DFT results

Rb2TiSiO5 (space group C2/m) by r2SCAN → formation energy -2.78 eV atom⁻¹